{"formula": "Mg2ZrCu", "sg": "I4/mmm", "xc": "r2SCAN", "total magnetic moment per atom [μB/atom]": 0.00}
{"formula": "TiTa6Re5", "sg": "P4/mmm", "xc": "r²SCAN+rVV10", "total magnetic moment per atom [μB/atom]": 0.00}
{"formula": "Dy5Zn3", "sg": "P4/mmm", "xc": "r2SCAN", "remark": "4f moments left out; the magnetic order is undecided", "total magnetic moment per atom [μB/atom]": 0.17}
{"formula": "La3ScO6", "sg": "R-3", "xc": "HSE06", "total magnetic moment per atom [μB/atom]": 0.00}
{"formula": "Bi2IrO6", "sg": "P42/mnm", "xc": "r2SCAN", "total magnetic moment per atom [μB/atom]": 0.00}
{"formula": "Mg3WO6", "sg": "R3", "xc": "r²SCAN+rVV10", "total magnetic moment per atom [μB/atom]": 0.00}
{"formula": "CuIn12V3O28", "sg": "P1", "xc": "r2SCAN", "total magnetic moment per atom [μB/atom]": 0.00}
{"formula": "LiTi3S6", "sg": "P-3m1", "xc": "r²SCAN+rVV10", "total magnetic moment per atom [μB/atom]": 0.00}
{"formula": "rhombohedral BaBiO3", "xc": "r2SCAN", "total magnetic moment per atom [μB/atom]": 0.00}
{"formula": "AgMoO2(AsO4)", "sg": "P212121", "xc": "r2SCAN", "total magnetic moment per atom [μB/atom]": 0.00}
{"formula": "Ba2GaN", "sg": "Pnma", "xc": "r2SCAN", "total magnetic moment per atom [μB/atom]": 0.00}
{"formula": "CaTm2O4", "sg": "Cmcm", "xc": "r2SCAN", "remark": "4f moments left out", "total magnetic moment per atom [μB/atom]": 0.00}